According to DFT-r2SCAN, monoclinic ordered Ta₀.₅Nb₀.₅O₂ [P2₁] has a shear modulus of 88 GPa and a modulus of elasticity in tension of 236 GPa.